Calculated properties

[HISS] BaSr4O5 (C2/m), (010) surface, 3.7 Å film: VBM depth below vacuum = 4.43 eV
[HSE] orthorhombic tin monosulfide (SnS) (P2_12_12_1), (001)-oriented surface, 13.9 Å slab (remark: doubtful: the cells may differ in a second way, such as a distortion that only some of them made, so their differences needn't come from the stated change): VBM depth below vacuum = 4.93 eV; vs measured: SnS (Pnma): ionisation energy 4.71 eV (single crystal, 300 K, XPS)